## trigonal Ga2Al2N3P (space group P3m1), +1.6% biaxial strain in the (0001) plane
rev-vdW-DF2 results
calculated Eg: 0.00 eV

## cubic Tl2AgBiCl6 (space group Fm-3m)
PBE0@PBE results
calculated Eg^dir: 3.981 eV

## tetragonal LaFeGe (space group I4_1md)
HSE06 results
remark: not the ground state
ΔEf: -0.53 eV per atom

## tetragonal ScZrZnCd (space group I4/mmm), on the lattice of YZrZnCd
PBEsol results
frequency of the lowest Γ-point optical mode (negative values denote imaginary frequencies): 70.06 cm⁻¹

## hexagonal KInO2 (space group P6_3/mmc), +1% biaxial strain in the (11-20) plane
MACE-MPA-0 (machine-learned potential) results
elastic strain energy: 1.453 meV per atom
direction-averaged in-plane stress σip (positive for tension): 1.521 GPa

## hexagonal SnBeSeTe (space group P6_3mc)
r²SCAN+rVV10+SOC results
remark: doubtful: it includes the strain energy of another functional's geometry
ΔEf: -0.37 eV per atom

## orthorhombic LaNi (space group Cmcm)
vdW-DF-cx results
average volume per atom: 21.9 Å3/atom

## hexagonal La2AgCuSi2 (space group P-6m2)
vdW-DF-cx results
ΔEf: -0.56 eV per atom

## YCo2Zn (space group R3m)
PET-OMat-S (machine-learned potential) results
elastic modulus C44: 35.59 GPa
ν_VRH: 0.300
longitudinal acoustic velocity (polycrystalline average): 4.639 km s⁻¹
isotropic aggregate VS: 2.479 km s⁻¹
elastic Debye temperature θD: 320.5 K

## rhombohedral CsScSeTe (space group R3m)
PBEsol results
me*: 0.51 m0

## monoclinic SrY3Si4 (space group Cm)
LDA results
ΔEf: -0.77 eV per atom

## hexagonal Zr4InO2S (space group P-6m2)
r2SCAN results
electronic density of states near the Fermi level (within about 0.2 eV): 0.513 states/eV per atom

## CdMgSTe (space group Pmm2), -2.25% biaxial strain in the (100) plane
TM results
average volume per atom: 27.8 Å3/atom

## orthorhombic Cu2Si2S3O3 (space group Pmm2)
TM results
electronic density of states near the Fermi level (within about 0.4 eV): 0.308 states/eV per atom
spin polarization around the Fermi energy: -16.28 %
largest atomic spin magnetic moment: 0.136 μ_B

## Ba2SrW2O9 (space group R-3m), +2.25% shear strain between [1-100] and [0001]
HSE06 results
calculated Eg: 4.12 eV

## tetragonal Li2HgI4 (space group P-42m)
PBEsol results
elastic Debye temperature θD: 105.0 K

## orthorhombic YLuAt6 (space group Amm2)
MGGAC results
harmonic average of the effective mass of holes over crystal directions: 1.015 m0

## Si2CGe (space group Fmm2)
BEEF-vdW results
electronic density of states near the Fermi level (within about 0.2 eV): 0.034 states/eV per atom

## Ga4As3P (space group Cm)
r2SCAN results
longitudinal acoustic velocity (polycrystalline average): 5.305 km s⁻¹
isotropic aggregate VS: 3.124 km s⁻¹
elastic Debye temperature θD: 367.4 K

## monoclinic NaLiCdO2 (space group C2/m)
r²SCAN+D3(BJ) results
me*: 0.36 m0

## trigonal Ta2WNb2C5 (space group P3m1)
PET-OMat-S (machine-learned potential) results
bulk modulus B: 292 GPa

## rhombohedral V2WC2 (space group R3m)
PET-OMat-S (machine-learned potential) results
elastic modulus C44: 118.7 GPa
ν_VRH: 0.289
longitudinal acoustic velocity (polycrystalline average): 6.717 km s⁻¹
isotropic aggregate VS: 3.661 km s⁻¹
elastic Debye temperature θD: 551.8 K

## tetragonal CoPt8 (space group I4/mmm), at 10 GPa
mBEEF results
electronic density of states near the Fermi level (within about 0.2 eV): 1.006 states/eV per atom
spin polarization around the Fermi energy: -15.21 %
largest atomic spin magnetic moment: 2.297 μ_B

## cubic ordered Sr0.5Ca0.5Ag (space group Fm-3m)
PBEsol results
average volume per atom: 26.3 Å3/atom

## orthorhombic LaAu2ZnGa (space group F222)
HSE06 results
average volume per atom: 21.3 Å3/atom

## ScTiNi4Al2 (space group P4/mmm)
PBEsol results
frequency of the lowest Γ-point optical mode (negative values denote imaginary frequencies): 115.1 cm⁻¹
ρab (phonon-limited, 300 K): 26.67 μΩ cm
300 K lattice-scattering resistivity along c: 24.26 μΩ cm
electron-phonon coupling strength λ: 0.427
electron MFP at room temperature: 4.469 nm

## tetragonal ZrZnSn2 (space group P4/mmm), on the lattice of ZrZnAl2
r2SCAN results
remark: without LO-TO splitting
highest phonon wavenumber at q = 0 (without LO–TO splitting): 277 cm⁻¹

## trigonal WSn3S3Se5 (space group P3m1)
rVV10 results
average volume per atom: 24.4 Å3/atom

## rhombohedral Mo2O3 (space group R-3c)
MS2 results
remark: doubtful: it includes the strain energy of another functional's geometry
ΔEf: -1.81 eV per atom

## tetragonal Li4TiS4 (space group I-42m)
optB88-vdW results
remark: without LO-TO splitting
highest phonon wavenumber at q = 0 (without LO–TO splitting): 494 cm⁻¹

## tetragonal BeAg2Br4 (space group I-42m)
r2SCAN results
me*: 0.32 m0

## trigonal Ta2TiSi3C6 (space group P3m1)
HSE06 results
ΔEf: -0.06 eV per atom